Computed values

- Zn3Pb2SiCl18, nanosheet: HSE06@PBE valence band maximum below the vacuum level 8.7 eV
- GeSb2Se2Te2, nanosheet: HSE (remark: doubtful: the step to a band edge, which was taken from another method's bands, may not hold here) valence band maximum below the vacuum level 5.8 eV
- Mo2SSe3, nanosheet, uniaxial strain of +4% parallel to the shortest primitive vector: RPBE (remark: doubtful) valence band maximum below the vacuum level 5.2 eV
- Ga6Te3Se2S, nanosheet, in-plane strain: +1%, biaxial: LDA (remark: doubtful) valence band maximum below the vacuum level 5.8 eV